{"compound": "tetragonal YRh2B2C", "space_group": "I4/mmm", "system": "(100) surface plane, 7.5 Å thin film", "method": "DFT-LDA", "E_vac − EF [eV]": 4.69}
{"compound": "monoclinic PdNi3", "space_group": "C2/m", "system": "(010) surface plane, 6.4 Å thin film", "method": "DFT-LDA", "E_vac − EF [eV]": 4.57}
{"compound": "BaRhPdSb2", "system": "(100) slab, slab thickness of about 9 Å, indexed in the ordered cell, Rh atoms nearest the surface replaced with Ni", "method": "DFT (PBEsol)", "E_vac − EF [eV]": 3.83}
{"compound": "tetragonal GaBi2", "space_group": "I4/mmm", "system": "(100) surface plane, 9.3 Å thin film", "method": "HSE12s", "E_vac − EF [eV]": 4.18}
{"compound": "AuIn", "system": "(001) slab, ~13 Å thick", "method": "DFT (r2SCAN)", "E_vac − EF [eV]": 4.43}
{"compound": "cubic WAu", "space_group": "Pm-3m", "system": "(110) surface plane, 4.5 Å thin film", "method": "DFT (r2SCAN)", "E_vac − EF [eV]": 4.98}
{"compound": "orthorhombic Fe4Co", "space_group": "Fmmm", "system": "(010) surface plane, 7.9 Å thin film", "method": "r2SCAN+rVV10", "E_vac − EF [eV]": 4.99}
{"compound": "tetragonal Ta2NbSi2", "space_group": "P4/mbm", "system": "(100) surface plane, 10.0 Å thin film", "method": "DFT (r2SCAN)", "E_vac − EF [eV]": 4.50}
{"compound": "hexagonal Y3FeAl3Sn2", "space_group": "P-62m", "system": "(10-10) surface plane, 12.4 Å thin film", "method": "HSEsol", "E_vac − EF [eV]": 3.29}
{"compound": "monoclinic Hf2V2C3", "space_group": "C2/m", "system": "(001) surface plane, 14.9 Å thin film", "method": "hybrid DFT (HSE06)", "remark": "doubtful", "E_vac − EF [eV]": 4.11}
{"compound": "tetragonal LaIrSbO", "space_group": "P4/nmm", "system": "(100) surface plane, 8.4 Å thin film", "method": "DFT-LDA", "E_vac − EF [eV]": 3.78}
{"compound": "orthorhombic ordered Mn2Ga0.5Al0.5", "space_group": "Cmmm", "system": "(100) surface plane, 7.8 Å thin film", "method": "DFT (r2SCAN)", "remark": "doubtful", "E_vac − EF [eV]": 4.40}